GGA-PBEsol run on Ni at the fcc Cu Σ9 (114)[1-10] symmetric tilt GB, one solute atom per 1.08 nm² (remark: only its sign in r2SCAN was checked against measurements) finished: Rice-Wang change in the work of separation per solute atom (negative if embrittling) (solute at its most stable site on either fracture surface) = 0.07 eV